KBaP [#216], biaxially strained by +2.4% in the (110) plane, cell otherwise fixed / DD-r2SCANH / calculated band gap 2.1 eV
NaCuS [#62], constrained to the AgCuS lattice / hybrid DFT (HSE06) / calculated band gap 1.5 eV